Calculated properties

When Rh3Cu in C2/m, monoclinic is calculated with r2SCAN, the ⟨V_Bader⟩(Rh) is 14.2 Å3 and the ⟨V_Bader⟩(Cu) is 10.6 Å3.
When Au2MnAl in Fm-3m, cubic is calculated with r2SCAN, the ⟨V_Bader⟩(Au) is 23.0 Å3, the ⟨V_Bader⟩(Mn) is 10.9 Å3 and the ⟨V_Bader⟩(Al) is 7.6 Å3.